Task: estimate the RPBE on r2SCAN geometries result for bismuth impurity atoms dissolved in vanadium(III) nitride [P-6m2, No. 187] (rich limits set by the pure elements or spontaneous vacancies, ignoring other compounds) (remark: the same calculation in r2SCAN missed its lab check; this route is in doubt).
Answer: equilibrium activation energy of diffusion by V vacancies, from its most stable site (V-rich) 5.84 eV, equilibrium activation energy of diffusion by N vacancies, from its most stable site (V-rich) 5.91 eV, equilibrium activation energy of diffusion by V vacancies, from its most stable site (N-rich) 3.90 eV and equilibrium activation energy of diffusion by N vacancies, from its most stable site (N-rich) 11.75 eV

Task: estimate the RPBE on r2SCAN geometries result for rhodium impurity atoms dissolved in divanadium nitride [P-31m, No. 162] (rich limits set by the pure elements or spontaneous vacancies, ignoring other compounds) (remark: the same calculation in r2SCAN missed its lab check).
Answer: equilibrium activation energy of diffusion by V vacancies, from its most stable site (V-rich) 4.66 eV and equilibrium activation energy of diffusion by V vacancies, from its most stable site (N-rich) 3.39 eV